DFT results

Calculations on Li7W5O16 in Cm with r2SCAN+U+rVV10 yield a lowest optical phonon frequency of -255 cm^-1.
Calculations on MgZn4Se5 in P3m1 with r2SCAN+rVV10 yield a modulus of elasticity in shear of 25 GPa and a Young's modulus of elasticity of 67 GPa.